Calculated properties

At the r2SCAN+rVV10 level, Ga2CrS4 [P-1] shows a bulk modulus of 41 GPa.
At the r2SCAN meta-GGA level, RbLuP2O7 [P21/c] shows an electrons per atom (filled shells, Rb 4p) of 6.0, a band centre from the valence band top (filled shells, Rb 4p) of -8.53 eV, an electrons per atom (filled shells, Lu 5d) of 1.2, a band centre from the valence band top (filled shells, Lu 5d) of -3.45 eV, an electrons per atom (filled shells, Lu 4f) of 14 and a band centre from the valence band top (filled shells, Lu 4f) of -1.29 eV.
According to r2SCAN+rVV10 shifted to the HSE06 gap, Tl3Pr2TbS6 [C2/m] (remark: 4f levels left out) has a theoretical onset above band gap of 0.80 eV, an onset of direct absorption at 10 per μm of 3.77 eV, a direct absorption at 589 nm of 0.00 per μm and an efficiency of an ideal solar cell 0.5 μm thick by direct absorption of 3.5 %.
According to r2SCAN+U, NaMnAm3Ti3O12 [P1] has a sizes of spin moments (with spin-orbit coupling, Mn) of 4.05 μB and a sizes of spin moments (with spin-orbit coupling, Am) of 5.19 μB.
According to r2SCAN meta-GGA, Zr3Ni6Ge5 [Pmmn] has a states at the Fermi level per eV per atom of its element (Zr 4d) of 0.52, a states at the Fermi level per eV per atom of its element (Ni 3d) of 0.54, a states at the Fermi level per eV per atom of its element (Ge 4s) of 0.014 and a states at the Fermi level per eV per atom of its element (Ge 4p) of 0.22.
According to r2SCAN+rVV10 shifted to the HSE06 gap, C10H8Br2CuN2 [C2/c] has an onset of direct absorption at 1 per μm of 3.06 eV, a theoretical onset above band gap of 0.19 eV, an onset of direct absorption at 10 per μm of 4.34 eV, a direct absorption at 589 nm of 0.00 per μm and an efficiency of an ideal solar cell 0.5 μm thick by direct absorption of 3.1 %.
According to r2SCAN meta-GGA, Hf2S3 [R-3] has an absorption of a small sphere in water (400 to 700 nm) of 21 μm²/μm³ and an absorption of a small sphere in water (700 to 1350 nm) of 10 μm²/μm³.
At the r2SCAN meta-GGA level, Ba2RhAu3Sn4 [P-4m2] shows a nearest neighbours (Au–Sn) of 2.71 Å, a nearest neighbours (Rh–Sn) of 2.71 Å and a nearest neighbours (Ba–Rh) of 3.62 Å.